Calculated properties

1. W(110) (clean surface), surface W atom (bonded to 10 W, and to S of the adsorbate; level with the adsorbate-free surface's top heavy atom; one of 2 alike) beside reacted BuSH (split into C4H9S (on W) and H (on W)), adsorbed at a surface density of 0.88 × 10¹⁴ per cm²: RPBE ΔSCF on r2SCAN+rVV10 geometries (remark: its lab check passed, but had no case like this; other products may be lower) BE(W 4f7/2) relative to the Fermi edge with single-line experimental calibration 31.19 eV, W 4f7/2 binding energy shift relative to the substrate peak -0.20 eV